Formula & System & Method & Remark & Energy released on relaxing charge state -2 from the equilibrium geometry of charge state -3 to its own [eV] & Energy released on relaxing charge state -3 from the equilibrium geometry of charge state -2 to its own [eV] \\
\hline
beta-trisilicon tetranitride & Ir at the Si position (Ir_Si), M_tot = 1 μ_B at q = -2, M_tot = 0 μ_B at q = -3, metastable state at q = -2 & r2SCAN & the spin is unsure; such values missed their lab check & 1.43 & 1.02 \\